{"formula": "CF* → C* + F* on Pt(111)", "xc": "rev-vdW-DF2", "C-F distance in the transition state (breaking bond) [Å]": 2.03, "magnitude of the transition state's imaginary frequency (rigid slab) [cm-1]": 187, "net Bader charge on the adsorbate in the transition state [e]": -0.62, "zero-point correction to the forward barrier [eV]": -0.05}